| Formula | Symmetry | System | Functional | Remark | Result |
|---|---|---|---|---|---|
| ordered Ba₀.₂Sr₀.₈O | C2/m | - | r2SCAN | - | shear modulus μ 53 GPa; Young's modulus of elasticity 133 GPa |
| V₅AlC₂ | Immm | (103)-oriented surface | r2SCAN | - | work function 4.93 eV |
| Ba₂CuGa | R3m | - | r²SCAN+rVV10 | - | volumetric mass density 4.47 g/cm³; energy relative to competing phases 26 meV/atom; cohesive energy (E_coh) 3.14 eV/atom; N(E_F) 0.73 per eV per atom |
| MgCoSi₂ | Cmcm | - | r2SCAN | - | mean energy for a set of vacant lattice sites 1.57 eV |
| AgGe15Te8Se8 | P1 | (03-2) surface | r2SCAN | - | E_surf 0.29 J/m^2 |
| InIr₂O₆ | P2₁/m | Mgᵢ | r2SCAN | may include the filling of a band | interstitial magnesium binding energy 3.56 eV; single-Mg insertion potential 1.78 V |
| Mg₂Ga₂Te₂S₃ | P3̄m1 | - | r²SCAN+rVV10 | - | volumetric mass density 4.17 g/cm³; energy relative to competing phases 23 meV/atom; cohesive energy (E_coh) 3.68 eV/atom |
| Ta₃W₄ | I4/mmm | (112)-oriented surface | r2SCAN | - | E_surf 3.36 J/m^2 |
| Hf₄CN₂ | C2/m | - | r2SCAN | - | shear modulus μ 136 GPa; Young's modulus of elasticity 339 GPa |
| HfTa₃C₄ | Pm3̄m | (100)-oriented surface | the study of adsorption in HSE06 (starting from r²SCAN's structures) | on one of two sides that nearly tie | E_ad of H using HSE06 -0.04 eV |
| CoV2Se4 | C2/m | - | r2SCAN | - | atomic volume 18.9 Å³/atom |
| MnGa₇Al₂₄N₃₂ | Cm | (100)-oriented surface | r2SCAN | - | E_surf 2.24 J/m^2 |